Computed values

formula; space group; case; theory; remark; result
indium germanate; Fd3̄m, cubic; +0.5% biaxial strain in the (110) plane; r2SCAN; -; "E_strain 0.572 meV per atom; half-trace of the in-plane stress tensor (compression negative) 1.756 GPa"
CrPdOSe; Pm, monoclinic; +3% uniaxial strain along [100], other dimensions held; PET-OMat-S (machine-learned potential); doubtful: it relaxed to a cell whose proportions differ from the given one's by over 8%; "E_strain 5.146 meV per atom; uniaxial stress (tension positive) 3.214 GPa"
NaCl-type strontium sulphide; -; +1.2% biaxial strain in the (110) plane; PBE+D3; -; "E_strain 2.461 meV per atom; half-trace of the in-plane stress tensor (compression negative) 1.169 GPa"
ordered CuTa₀.₅Nb₀.₅S₃; Pmc2₁, orthorhombic; +0.8% uniaxial strain along [010]; PBE; -; "E_strain 0.150 meV per atom; uniaxial stress (tension positive) 0.351 GPa"
ordered SnS₁.₅Se₀.₅; P3m1, trigonal; +1.5% biaxial strain in the (0001) plane, other dimensions held; PET-OMAD-S+D3(BJ) (machine-learned potential); -; "E_strain 4.823 meV per atom; half-trace of the in-plane stress tensor (compression negative) 2.271 GPa"
ordered Y₃Sc₀.₅In₀.₅N₄; C2/m, monoclinic; +4.5% uniaxial strain along [100], other dimensions held; SevenNet-0 (machine-learned potential); -; "E_strain 25.32 meV per atom; uniaxial stress (tension positive) 12.62 GPa"
double perovskite Ba₂CaMoO₆; -; +3% biaxial strain in the (001) plane, other dimensions held; SCAN; -; "E_strain 21.88 meV per atom; half-trace of the in-plane stress tensor (compression negative) 7.830 GPa"
WCr3O8; Cmmm; +1.6% biaxial strain in the (001) plane; PBEsol; doubtful; E_strain 5.962 meV per atom
ordered Hf₀.₂₅Ti₀.₇₅O₂; Cm, monoclinic; +3.6% biaxial strain in the (001) plane; MACE-MPA-0 (machine-learned potential); doubtful; "E_strain 21.69 meV per atom; half-trace of the in-plane stress tensor (compression negative) 6.883 GPa"
ordered ZnS₀.₈Te₀.₂; I4̄m2, tetragonal; -3% biaxial strain in the (001) plane; SevenNet-l3i5 (machine-learned potential); -; "E_strain 8.970 meV per atom; half-trace of the in-plane stress tensor (compression negative) -2.245 GPa"
Ti₆CN₅; C2/m, monoclinic; -1.5% biaxial strain in the (001) plane; PET-OMat-S (machine-learned potential); -; "E_strain 7.870 meV per atom; half-trace of the in-plane stress tensor (compression negative) -8.856 GPa"
ordered ZnSn₀.₅Ge₀.₅O₃; R3, rhombohedral; +2% biaxial strain in the (0001) plane, other dimensions held; rigid-ion Morse (force field); -; "E_strain 11.38 meV per atom; half-trace of the in-plane stress tensor (compression negative) 8.321 GPa"
ordered Sn₀.₅Si₀.₅O₂; F222, orthorhombic; -2% biaxial strain in the (001) plane; rigid-ion Morse (force field); -; "E_strain 3.255 meV per atom; half-trace of the in-plane stress tensor (compression negative) -1.438 GPa"
wurtzite cadmium selenide; -; +2.4% biaxial strain in the (0001) plane; PET-OMAD-S (machine-learned potential); -; "E_strain 8.091 meV per atom; half-trace of the in-plane stress tensor (compression negative) 1.896 GPa"
Mo2SSe2Te; P3m1; +2.25% shear strain between [11-20] and [0001]; MACE-MPA-0+D3(BJ) (machine-learned potential); -; "E_strain 0.196 meV per atom; τ 0.137 GPa"
CoZnO₂; Cm, monoclinic; -1.5% biaxial strain in the (001) plane; PET-OMat-S (machine-learned potential); -; "E_strain 3.969 meV per atom; half-trace of the in-plane stress tensor (compression negative) -3.446 GPa"
HfTi3N4; Cmmm; -1% biaxial strain in the (001) plane; PET-OMAD-S (machine-learned potential); -; "E_strain 3.049 meV per atom; half-trace of the in-plane stress tensor (compression negative) -5.027 GPa"
ordered Mg₀.₅Zn₀.₅S; Cm, monoclinic; -1.2% biaxial strain in the (001) plane; PBEsol; -; "E_strain 2.530 meV per atom; half-trace of the in-plane stress tensor (compression negative) -1.376 GPa"
ordered W₀.₅Mo₀.₅S₂; -; 2D form, +6% uniaxial strain in its plane, at right angles to a shortest lattice vector, other dimensions held; PET-OMat-S (machine-learned potential); -; "E_strain 37.78 meV per atom; uniaxial membrane stress (negative in compression) 6.623 N/m"
Ag5InAsO6; P312; +1.5% biaxial strain in the (0001) plane, other dimensions held; SevenNet-0 (machine-learned potential); -; "E_strain 4.644 meV per atom; half-trace of the in-plane stress tensor (compression negative) 3.390 GPa"
GaAl7N8; P3m1; -2.25% biaxial strain in the (0001) plane; SevenNet-l3i5 (machine-learned potential); -; "E_strain 15.65 meV per atom; half-trace of the in-plane stress tensor (compression negative) -10.78 GPa"
TiAl₃C₃; P6₃/mmc, hexagonal; -2% biaxial strain in the (0001) plane; MACE-MPA-0 (machine-learned potential); -; "E_strain 14.15 meV per atom; half-trace of the in-plane stress tensor (compression negative) -10.65 GPa"
Fe2CoPtNi4; Pmm2; +4.5% uniaxial strain along [010], other dimensions held; MACE-MPA-0 (machine-learned potential); -; "E_strain 20.95 meV per atom; uniaxial stress (tension positive) 12.05 GPa"
molybdenum ditelluride; -; 2D form, +1.5% biaxial strain in its plane; Stillinger-Weber (force field); -; "E_strain 5.360 meV per atom; mean in-plane 2D stress (positive = tensile) 1.500 N/m"
strontium magnesium molybdate; I4/m, tetragonal; -1.2% uniaxial strain along [100]; r2SCAN+D3(BJ); -; "E_strain 1.203 meV per atom; uniaxial stress (tension positive) -2.662 GPa"
GaS; -; sheet, +1% uniaxial strain in its plane, at right angles to a shortest lattice vector, other dimensions held; PET-MAD-S 1.6 (machine-learned potential); -; "E_strain 0.938 meV per atom; uniaxial membrane stress (negative in compression) 0.863 N/m"
ordered Ba₀.₅Ca₀.₅F₂; R3̄m, rhombohedral; +1.5% biaxial strain in the (11-20) plane, other dimensions held; MACE-MPA-0 (machine-learned potential); -; "E_strain 3.274 meV per atom; half-trace of the in-plane stress tensor (compression negative) 1.944 GPa"
In₅GaN₆; P31m, trigonal; +3% uniaxial strain along [1-100]; PET-OMAD-S (machine-learned potential); -; "E_strain 6.338 meV per atom; uniaxial stress (tension positive) 4.617 GPa"
cassiterite (stannic oxide); -; +2.4% shear strain between [100] and [001]; rigid-ion Morse (force field); -; "E_strain 2.707 meV per atom; τ 3.002 GPa"
ZrSiS; P4/nmm; -0.8% uniaxial strain along [100]; PET-MAD-S 1.6 (machine-learned potential); -; "E_strain 0.599 meV per atom; uniaxial stress (tension positive) -1.452 GPa"
Si₂GeO₆; C2, monoclinic; -2% biaxial strain in the (001) plane; vdW-DF2; -; "E_strain 3.224 meV per atom; half-trace of the in-plane stress tensor (compression negative) -2.028 GPa"
CoNiSi4; R-3m; -1% uniaxial strain along [11-20]; MACE-MPA-0 (machine-learned potential); -; "E_strain 0.752 meV per atom; uniaxial stress (tension positive) -1.811 GPa"